Calculated properties

Ga2HfO2Zr5 in Amm2
functional: SevenNet-l3i5 (machine-learned potential)
energy of mixing from Zr3GaO and Hf3GaO in the Cmcm structure: -8.287 meV/atom